| compound | space group | system | functional | remark | result |
|---|---|---|---|---|---|
| In2Al2N3P | Pm | - | HSE12s | - | density of states within about 0.4 eV of the Fermi energy 0.026 states/eV per atom |
| Heusler TiCu2Al | - | sodium atom occupying a copper lattice site, sublattice concentration 1/16 | r2SCAN meta-GGA | - | density of states within about 0.4 eV of the Fermi energy 0.428 states/eV per atom |
| CaLa2Ru(100) slab | C2/m | 18.8 Å thin film | DFT (PBEsol) | - | electron work function 2.72 eV |
| MgY4Ga3 | P4/mmm | neutral gallium monovacancy (site 2 of 3), 32-atom supercell, elemental reference states | r2SCAN meta-GGA | - | E_form 2.57 eV |
| LuAu3(100) slab | Pmmn | 9.8 Å thin film | r2SCAN meta-GGA | doubtful | density of states within about 0.2 eV of the Fermi energy 0.343 states/eV per atom |
| BaSrO2 | P-6m2 | (11-20) surface, 9.1 Å film | DFT-LDA | - | E_vac − E_CBM 1.44 eV |
| Ga2Al5SiP2Sb6 | Cm | intermediate defect pair | r2SCAN+D3(BJ) | doubtful: it includes the strain energy of another functional's geometry | defect–defect interaction energy (negative if attractive) -0.102 eV |
| demicheleite-(Cl) (BiSCl) | Pnma | - | vdW-DF-C09 | - | harmonic mean of the directional hole effective masses 0.609 m_0 |
| scandium thiophosphate (ScPS4) | - | tin atom occupying a scandium lattice site in a sheet, sublattice concentration 1/6 | PET-OMat-S (machine-learned potential) | - | substitution energy E_sub 4.17 eV |
| HfSeTe | C2/m | - | SCAN+rVV10 | doubtful: the average over energy may be far from the value at the Fermi level itself, and can even change the other way | density of states within about 0.4 eV of the Fermi energy 0.120 states/eV per atom |
| Ga4AlP2As3 | Imm2 | germanium atom occupying an arsenic lattice site (site 2 of 3), sublattice concentration 1/15 | HSE06 hybrid DFT | - | computed widest DOS gap near the Fermi level E_F 1.771 eV; computed HOMO-LUMO gap 0.000 eV |
| CrCl2I | Cmcm | - | DFT-LDA | not the ground state | cell volume per atom 25.4 Å^3/atom |
| MgSnP | P4/nmm | - | DFT (PBEsol) | - | cell volume per atom 26.0 Å^3/atom |
| Ba3NiO4 | R-3c | Se substituting for Ni, 1 in 4 | DFT (PBEsol) | - | total magnetization of the cell 6 Bohr magnetons; highest spin magnetic moment among all atomic sites 1.236 Bohr magnetons |
| Cs3RbAg2Bi2 | Pm | K substituting for Cs (site 1 of 3), 8.33% K | DFT-LDA | - | computed widest DOS gap near the Fermi level E_F 0.533 eV; computed HOMO-LUMO gap 0.533 eV |
| CaCuO2(110) slab | Cmmm | 13.5 Å thin film | HSE06 hybrid DFT | - | electron work function 6.33 eV |